DFT results

Within DFT (r2SCAN), YZrIr4 (space group F-43m) is found to have an interband imaginary permittivity ε″ at 0.5 eV of 62, an interband imaginary permittivity ε″ at 0.75 eV of 66, an interband imaginary permittivity ε″ at 1 eV of 61, an interband imaginary permittivity ε″ at 1.25 eV of 41, an interband imaginary permittivity ε″ at 1.5 eV of 37 and an interband imaginary permittivity ε″ at 2 eV of 46.